DFT results

Formula, Case, Functional, Remark, Energy of mixing from MoO2 and NbO2 as such sheets [meV/atom]
NbMoO4, sheet, MACE-MPA-0 (machine-learned potential), doubtful: the cell and its end members may not have kept one structure, 18.34
MoNb3O8, two-dimensional structure, GGA-PBEsol, doubtful: the cell and its end members may not have kept one structure, 3.929